{"formula": "rock-salt YP", "sg": "Fm-3m", "xc": "r²SCAN", "ωp [eV]": 1.7, "square root of the mean-square Fermi velocity [×10⁶ m/s]": 0.59, "ω_log [meV]": 28, "Allen–Dynes root-mean-square phonon frequency ω2 [meV]": 31, "λ⟨ω²⟩ [meV²]": 91, "phonon energy at which the cumulative electron-phonon coupling λ(ω) reaches half its total [meV]": 31}